Within DFT (PBEsol), rhombohedral NiAg<sub>2</sub>Cu<sub>4</sub> (space group R3m, no. 160) (pressurized to 5 GPa) is found to have a density of states within about 0.2 eV of the Fermi energy of 0.438 states/eV per atom and a maximum local spin moment of 0.000 Bohr magnetons.

tetragonal Sr<sub>2</sub>RhZnN (space group P4/mmm, no. 123) was studied in r2SCAN meta-GGA, where its density of states within about 0.2 eV of the Fermi energy equals 0.395 states/eV per atom.